First-principles data

- UAsTe (space group P4/nmm), +4.5% biaxial strain in the (001) plane, other dimensions held: r2SCAN (remark: doubtful; without LO-TO splitting) highest-frequency Γ mode without LO–TO splitting 161 cm⁻¹
- AgHgCdSiS4 (space group #82): BLYP DOS near EF (about ±0.2 eV) 0.529 states/eV per atom
- ordered GeS0.75Te0.25 (space group #38): SCAN (remark: doubtful: the gap is so narrow that the bands may be inverted) effective mass of electrons 0.18 m0
- C14H4Te12 (space group #4): r2SCAN+D3(BJ) formation energy from the elements 0.63 eV atom⁻¹
- Rb2CdSnTe4 (space group I-42m): r2SCAN effective mass of electrons 0.36 m0
- YPt2Sn (space group #194), -1.5% [1-100] uniaxial strain: r2SCAN average lateral strain 0.547 %
- Cs2InH5 (space group P4/mmm): DD-RSH-CAM calculated min. direct gap 3.966 eV
- Zr3O (space group #182), at p = 5 GPa: r2SCAN (V − V0)/V0 -3.284 %
- HfZrCN (space group #99): PET-OMat-S (machine-learned potential) (remark: without LO-TO splitting) highest-frequency Γ mode without LO–TO splitting 578 cm⁻¹
- ordered Ba0.5Sr0.5BF5 (space group #44): PBEsol mean atomic volume 12.9 Å^3/atom
- IrF2I2 (space group #65): r2SCAN+rVV10 DOS near EF (about ±0.4 eV) 0.280 states/eV per atom
- Sr2MnBr6 (space group R-3): rev-vdW-DF2 mean atomic volume 31.9 Å^3/atom